First-principles data

- Mg2Rh2As in P4/mbm: r2SCAN reflectance trough wavelength 510 nm, reflectivity at the dip 44 %
- Cu3Zn5 in Cmmm: r2SCAN reflectance trough wavelength 620 nm, reflectivity at the dip 37 %